Crystal & System & Theory & Remark & Result \\
\hline
free-standing ZrO2 slab (parent phase: polar orthorhombic Pca21, orientation: (001), cation layers: 8) & polar axis: c, cell area: 27 Å², adsorbed H2O: 2 per face, H⁺ moved from positive to negative face: 1 & r2SCAN on r2SCAN+rVV10 geometries & not checked against measurements; rough, as the bare film leaves this phase & H2O uptake energy per cell with respect to the clean slab (negative values favor uptake) -5.777 eV \\
free-standing HfO2 slab (parent phase: polar orthorhombic Pca21, orientation: (011), cation layers: 8) & top and bottom surfaces each with 3 adsorbed HCl per 37 Å² cell, polar direction c & one-shot HSE06 on r2SCAN+rVV10 orbitals and geometries & not checked against measurements; includes the effect of the field from its faces' net charge; it may have no barrier to the lower form; rough, as the bare film leaves this phase; only metastable & reaction energy per HCl taken up by the bare film (negative if exothermic) -0.934 eV \\
free-standing Hf0.5Zr0.5O2 slab (parent phase: polar orthorhombic Pca21, orientation: (011), cation layers: 8) & polar axis [001], Hf planes alternating with Zr planes, O → 2 F substitution at a coverage of 2 per 37 Å² on each surface & PBEsol on r2SCAN+rVV10 geometries & not checked against measurements; includes the effect of the field from its faces' net charge; rough, as the bare film leaves this phase & E_sub per substitution of 2 F for one O on the pristine slab, using HF and producing H2O (negative when energetically favoured) -1.768 eV \\